According to r2SCAN+D3(BJ), C13H6S12 in P-1 has an effective mass of electrons of 2.55 mₑ.
According to TASK, C2Cl3N in Cmc21 (at 3 GPa) has an effective mass of electrons of 1.40 mₑ.
At the vdW-DF3-opt1 level, orthorhombic C14H9I in Pnma, No. 62 (at 6 GPa) shows an effective mass of electrons of 0.71 mₑ.
According to GFN1-xTB (tight binding), SiGeC2 in P3m1 (at 4 GPa) has an effective mass of electrons of 0.78 mₑ.
At the BEEF-vdW level, RbCl2 in I4/mmm (-1.5% biaxial strain in the (110) plane) shows an effective mass of electrons of 1.62 mₑ.
According to DFT-PBEsol, rhombohedral Sr3Nb2O8 in R-3m, No. 166 has an effective mass of electrons of 0.43 mₑ.
At the DFT (r2SCAN) level, HfPd2O6 in P-31m shows an effective mass of electrons of 0.60 mₑ.
At the WC level, monoclinic FePTe in P21/c, No. 14 shows an effective mass of electrons of 1.27 mₑ.
According to WC, orthorhombic TlVF8 in Amm2, No. 38 has an effective mass of electrons of 0.44 mₑ.
According to DFT (r2SCAN), tetragonal NaLiMoO4 in I-4, No. 82 has an effective mass of electrons of 2.95 mₑ.
According to BEEF-vdW, Bi2SbGaS6 in R3m (at 3 GPa) has an effective mass of electrons of 0.26 mₑ.
At the hybrid DFT (HSE06) level, KMg4PAs2 in P4/mmm shows an effective mass of electrons of 0.39 mₑ.
At the DFT (r2SCAN) level, tetragonal RbKH2I4 in I4, No. 79 shows an effective mass of electrons of 0.75 mₑ.
According to r2SCAN+rVV10, trigonal GeSb4S7 in P-3m1, No. 164 ((0001)-plane biaxial strain: +1.5%, cell clamped out of plane) has an effective mass of electrons of 0.24 mₑ.
At the LAK level, monoclinic ScSbSe3 in P21/m, No. 11 ((001)-plane biaxial strain: +0.8%) shows an effective mass of electrons of 0.75 mₑ.
According to BEEF-vdW, monoclinic Be4Mg2SeTe5 in Cm, No. 8 (at 2 GPa) (remark: doubtful) has an effective mass of electrons of 0.40 mₑ.